Compound, Case, Theory, Remark, Result
(100)-oriented silicon with a bare surface of tilted dimers in p(2×2) periodicity, "etch step F2(g) → 2 F (each on 1 Si) (F2 breaking its F-F bond), 1.18 nm² supercell", r²SCAN+rVV10, -, "zero-point energy difference, product minus isolated reactants 0.08 eV"
α-cristobalite SiO2(101) with 4.9 single silanols per nm², "reaction O-Hf(NEt2)3* + H2O + H2O → O-Hf(NEt2)2(OH)* + HNEt2 + H2O (co-reactant's ligand exchange; following O-H* + Hf(NEt2)4 → O-Hf(NEt2)3* + HNEt2; the grafted Hf is bonded to one O and one OH of the surface), 1.63 nm² cell", r²SCAN+rVV10, other bonds change too, "zero-point correction to ΔE_rxn, from the separated reactants to the separated products 0.13 eV"
otherwise unpassivated Si(001)-(2×1) with Ge in the topmost layer, "reaction H* + H* → H2(g) (recombinative desorption) at neighbouring atoms of two dimers in one row (Ge-H and Ge-H), surface cell area 2.36 nm²", r²SCAN+rVV10, "a state with two lone dangling bonds may have a lower, spin-polarized form", "zero-point correction to ΔE_rxn, to the separated products -0.14 eV"